YMg5Rh6 [Cmmm] was studied in DFT (r2SCAN), where its resistivity–mean free path product along the worst axis equals 11.8 ×10⁻¹⁶ Ω m². Ag3PuCl8 [C2/m] was studied in r²SCAN+rVV10, where its resistivity–mean free path product along the worst axis equals 213 ×10⁻¹⁶ Ω m² and its spin polarisation of the current equals 100 %.